DFT results

Within r²SCAN+rVV10, one Kr atom on free-standing monolayer h-BN with a four-atom hole (one N and its three neighbours) whose 6 rim atoms are replaced by O (at the transition state for passing through) is found to have a distance to the membrane center plane of 0.07 angstrom, a distance to the centre of the defect measured parallel to the sheet of 0.04 angstrom, a q_Bader(Kr) of 0.02 e, a d_min(guest Kr–sheet O) of 2.69 angstrom, a hole enlargement (displacement away from the guest in the sheet plane, averaged over the nearest atoms) of 0.09 angstrom and a largest shift in position of a sheet atom of 0.71 angstrom. Within rev-vdW-DF2//r²SCAN+rVV10, the reaction ZrCl4 → ZrCl3* + Cl* at a full inhibitor layer of aniline (bound by aniline → C6H6N* + ½ H2; 2.0 per nm²), less one molecule per cell, on pristine W(110) (1.48 nm² cell) (remark: not checked against measurements) is found to have an apparent activation energy relative to the separated reactants of -3.20 eV, a transition-state energy relative to the adsorbed state of 0.24 eV and a reaction energy from the separated reactants to the adsorbed products of -3.20 eV. the Be + Mo system (two neutral atoms in free space) (lowest electronic state found, relative to the separate atoms) was studied in scalar-relativistic CCSD(T) (remark: not checked against measurements), where its interatomic potential at 1.4 Å equals 6.345 eV, its interatomic potential at 1.5 Å equals 4.367 eV, its interatomic potential at 1.6 Å equals 3.052 eV, its interatomic potential at 1.8 Å equals 1.242 eV, its interatomic potential at 2 Å equals 0.098 eV and its interatomic potential at 2.2 Å equals -0.465 eV. the decomposition step of surface-bound cyclic CH2CH2CH2CH2CH2 to cyclic CH2CH2CH2CH2CH plus adsorbed H on Ru(10-15) was studied in RPBE//rev-vdW-DF2 (remark: the reactant is unbound in this method, so this means little), where its E_TS − E_IS, with the adsorbed reactant as initial state equals 0.40 eV. Mo(C6H6)2 adsorbed on Si(100)-(2×1) with H-Si-Si-H surface dimers (one H per dimer atom) (1.18 nm² cell) was studied in transition-state theory on optB88-vdW//r²SCAN+rVV10 (remark: not checked against measurements; a structure isn't fully relaxed), where its Arrhenius activation energy E_a,des for desorption of the intact molecule, T = 250 °C equals 0.63 eV, its 150 °C rate constant for desorption as the intact molecule, as log10(k/s⁻¹) equals 8.8, its 250 °C rate constant for desorption as the intact molecule, as log10(k/s⁻¹) equals 10.3, its 350 °C rate constant for desorption as the intact molecule, as log10(k/s⁻¹) equals 11.2 and its 450 °C rate constant for desorption as the intact molecule, as log10(k/s⁻¹) equals 11.9. Within transition-state theory on r²SCAN+rVV10, the reaction [C5H9O2]* + Ru(EtCp)2 → EtCp* + [C5H9O2]Ru(EtCp) (Ru(EtCp)2 = bis(ethylcyclopentadienyl)ruthenium) at a full inhibitor layer of pivalic acid (bound by tBuCOOH + OH* → C5H9O2* + H2O; 0.7 per nm²) on methylated amorphous SiO2 (a model of SiOCH), with 2.8 Si-CH3 and 1.4 OH per nm² (1.45 nm² cell, gas at 10 Pa) (remark: not checked against measurements; a higher saddle may lie on the way; from a constrained structure, not a true saddle; one patch of a glass that a learned potential made; the slab may have a lower form; with estimated vibrations) is found to have a log10 of the net rate per site in s⁻¹ at 150 °C, ignoring competing reactions of -43.7, a log10 of the net rate per site in s⁻¹ at 250 °C, ignoring competing reactions of -35.6 and a log10 of the net rate per site in s⁻¹ at 350 °C, ignoring competing reactions of -30.0. Within r2SCAN, a-InGaZnO4 with interstitial O (at a site where it rests at charge 0 as a peroxide ion, with O bonded to Zn at 2.05 Å, Ga at 2.07 Å, and O bonded to Ga at 1.95 Å, Zn at 2.10 Å, In at 2.28 Å, Fermi level at the conduction band minimum, against ½O2) (remark: a learned potential made the glass; not checked against measurements, and a related check on crystals missed; a single hole may be bound too weakly; one site in one model) is found to have a defect formation energy E^f[X^q] for q = -1 of -0.17 eV. Within r²SCAN+rVV10 with HSE06 band edges, the Mo_i defect in ZnTe (zinc telluride) (remark: a lower state may be missing; spin-orbit coupling matters here, and is left out; less sure for a partly filled d or f shell) is found to have a (+2/+1) double donor level above the valence band of 0.71 eV, a (+2/+1) double donor level below the conduction band of 1.61 eV, a (+1/0) donor level above the valence band of 1.31 eV and a (+1/0) donor level below the conduction band of 1.02 eV.